DFT results

At the r2SCAN level, the (111) surface of Ti3V5Co8Cu3Si8 (Pmm2) (no spin) (remark: may be polar) shows a specific surface energy of 2.39 J/m².
According to r2SCAN+U+rVV10, the (100) surface of CuGeO3 (Pmmn) has a specific surface energy of 0.30 J/m².
According to r2SCAN, the (310) face of Li₃TaO₄ (#217) has a specific surface energy of 0.87 J/m².
At the r2SCAN level, the (114) face of InAlCl₄ (#88) (remark: perhaps lowered by a distortion) shows a specific surface energy of 0.09 J/m².
According to r2SCAN, the (30-31) face of Co₃Si (#194) has a specific surface energy of 1.99 J/m².
At the r2SCAN level, the (001) face of Ba₄Sm₂Cu₅SbO₁₄ (#127) shows a specific surface energy of 1.29 J/m².
According to r2SCAN+rVV10, the (0001) face of SiSe₂ (#164) has a specific surface energy of 0.15 J/m².
According to r2SCAN+rVV10, the (0001) face of NdAgS₂ (#166) has a specific surface energy of 0.44 J/m².
According to r2SCAN, the (001) surface of CuHgSi3P5 (C2) (remark: may be polar) has a specific surface energy of 0.78 J/m².
According to r2SCAN+U, the (001) face of β′-MoO₃ (#14) has a specific surface energy of 0.29 J/m².
According to r2SCAN+rVV10, the (001) surface of Rh4GeSbAs2 (Pm) has a specific surface energy of 1.32 J/m².
At the r2SCAN level, the (210) face of CsBaBiTeO₆ (#216) shows a specific surface energy of 0.70 J/m².
According to r2SCAN, the (120) face of Zn₃BeO₄ (#31) has a specific surface energy of 1.20 J/m².
According to r2SCAN, the (02-21) face of Li₁₂BiNb₃O₁₆ (#160) has a specific surface energy of 0.69 J/m².
According to r2SCAN, the (011) face of Li₂BaSrSb₂ (#26) has a specific surface energy of 0.59 J/m².
According to r2SCAN, the (100) face of Mg₁₁BeSi₁₂As₂₄ (#1) (remark: may be polar) has a specific surface energy of 0.90 J/m².
At the r2SCAN+rVV10 level, the (011) face of Sr₃Cl₂F₄ (#38) shows a specific surface energy of 0.63 J/m².
According to r2SCAN, the (101) face of Os₂SnSi₃ (#20) has a specific surface energy of 1.26 J/m².
At the r2SCAN level, the (111) surface of Au2HfIn (Fm-3m) shows a specific surface energy of 0.94 J/m².
According to r2SCAN, the (0001) face of CaYZnSbTe₂ (#166) has a specific surface energy of 0.03 J/m².
According to r2SCAN+rVV10, the (11-20) face of SiPCl (#160) has a specific surface energy of 0.79 J/m².
According to r2SCAN, the (210) face of Ti₃Co₄Be₇Si (#225) (spin polarisation off) has a specific surface energy of 2.72 J/m².
According to r2SCAN, the (101) surface of HfZrO4 (I-4m2) has a specific surface energy of 1.05 J/m².
At the r2SCAN+rVV10 level, the (110) surface of MgZn3S4 (P-43m) shows a specific surface energy of 0.70 J/m².
At the r2SCAN level, the (001) face of WAl₃ (#5) shows a specific surface energy of 1.04 J/m².
According to r2SCAN+U+rVV10, the (31-1) surface of Cu2Ge3O8 (C2/m) has a specific surface energy of 1.03 J/m².
According to r2SCAN, the (11-20) face of BaNiCu₄ (#187) (spin polarisation off) has a specific surface energy of 1.01 J/m².
At the r2SCAN level, the (001) face of VRh₄Cu₃ (#12) shows a specific surface energy of 1.70 J/m².
At the r2SCAN+rVV10 level, the (512) face of LiAl₅Sb₄Te₂ (#8) shows a specific surface energy of 0.63 J/m².
At the r2SCAN+rVV10 level, the (331) face of ZnTe (#216) (remark: may be polar) shows a specific surface energy of 0.60 J/m². Experimentally, ZnTe (F-43m) has a surface energy of 0.56 J/m² ((110) face, fracture energy, fracture experiments).
At the r2SCAN level, the (20-21) face of Al₅C₃N (#186) (remark: may be polar) shows a specific surface energy of 1.87 J/m².
At the r2SCAN level, the (001) surface of Na2CaP2O7 (P-1) (another cut) (remark: perhaps lowered by a distortion) shows a specific surface energy of 0.51 J/m².